Computed values

Si(111) with a full monolayer of H, one bound to each top Si atom, surface Si atom (bonded to 3 Si, and to O of the adsorbate; level with the adsorbate-free surface's top heavy atom) beside reacted acetic acid (turned into C2H5O2 (with H from the slab, on Si)), coverage 0.87 per nm² | r2SCAN+rVV10 (remark: other products may be lower) | shortest bond length Si-Si 2.34 Å | longest bond length Si-Si 2.36 Å | bond length Si-O (to the adsorbate) 1.67 Å